HSE06 hybrid DFT predicts that the oxygen vacancy with an added chlorine atom near the interface of orthorhombic HfO2(100) deposited on amorphous SiO2 (0.7 Å beyond interface 1, inside orthorhombic HfO2) (remark: one site in one model; shallow levels aren't counted) has a stable charge with the Fermi level at the VBM of orthorhombic HfO2 of 1 e and a stable charge with the Fermi level at the CBM of orthorhombic HfO2 of -1 e.